DFT results

DFT (r2SCAN) gives hexagonal VZrS$_{4}$ (P$\bar{6}$m2, hexagonal) (biaxial ε$_{∥}$ = +0.5%, (0001) plane) a N(E) within ~0.2 eV of E$_{F}$ of 0.171 states/eV per atom, a spin polarization near the Fermi level of 33.77 % and a maximum spin magnetic moment on a single atom of 1.064 μ_B.
DFT (LDA) gives an ultrathin sheet of GeGa$_{2}$Se$_{4}$ a calculated E$_{gap}$ of 0.00 eV.